Simulation summary

r2SCAN+SOC predicts that a neutral missing Zr atom (v_Zr) (17-fold site) in CSn3Zr5 (No. 193) (supercell of 36 atoms) (remark: doubtful: the average over energy may be far from the value at the Fermi level itself, and can even change the other way) has an electronic DOS in a window of about ±0.4 eV centered on the Fermi energy of 0.543 states/eV per atom.